DFT results

| Crystal | Case | Method | Remark | O 1s CLS in the initial-state approximation, relative to O bonded to 2 H in an isolated H2O molecule [eV] |
|---|---|---|---|---|
| low-cristobalite SiO2 (101) facet terminated by single silanols at 4.9/nm² | O atom (in C6H20HfLaN3O2; bonded to 2 H and La; donating an H bond to O) of the adsorbed product of the step La-O-H* + Hf(NMe2)4 → La-O-Hf(NMe2)3* + HNMe2 (earlier: LaCp3 binds at O-H and loses Cp as CpH, then H2O replaces the grafted group's Cp with OH, releasing CpH (twice)), θ = 0.61 nm⁻² | r²SCAN ΔSCF on r²SCAN+rVV10 geometries | not checked against measurements; the product may have lower forms | 1.36 |